DFT results

compound, case, functional, Hirshfeld ρs(F), minimum Hirshfeld atomic spin population ρs(Cl), highest chlorine atomic spin population (Hirshfeld), Hirshfeld ρs(Br)
gaseous SiFCl2Br⁻, "doublet, anion of: bromodichlorofluorosilane", ωB97X-D3(BJ), 0.02, 0.06, 0.18, 0.24